Simulation summary

| Crystal | Case | Functional | Remark | Height of Si above the clean surface's top atoms [Å] | Distance from Si to the nearest Al [Å] | Distance from Si to the nearest Ti [Å] | Bader charge of Si [e] |
|---|---|---|---|---|---|---|---|
| subsurface Si interstitial in Al-terminated γ-TiAl(110) | indices of the four-atom cell, 1.5 Si atoms/nm², most stable site 2.15 to 5 Å deep | rev-vdW-DF2 | a whole plane shifted sideways, so it may depend on the slab's size; metastable, as a structure with a displaced host atom lies over 1 eV lower | -4.50 | 2.21 | 2.45 | -2.43 |